First-principles data

Compound & Symmetry & Case & Theory & Work function [eV] \\
\hline
AlGa$_{4}$La (110) & No. 63 & 4.3 Å film & HSE & 3.29 \\
MoNb$_{2}$Ti$_{4}$ & - & film with its surfaces parallel to the (001) planes, about 12 Å thick ({11-20} on the underlying hexagonal axes) & GGA-PBEsol & 3.99 \\